anatase TiO2 (I4_1/amd), complex of N replacing O and N replacing O (NO–NO), charge +1, spin 1/2, about Cs symmetry, nucleus: Ti with 4 O at 1.84 to 1.93 Å and 2 N at 1.90 to 2.23 Å, 2.23 Å from the atom with the most spin
functional: PBEsol on HSE06 geometries
remark: hardly checked against measurements for such a metal; this charge is never the stable one; the orbital term is left out, and may be large
A_dip(⁴⁷Ti) (A∥ = A_iso + 2A_dip): 0.53 MHz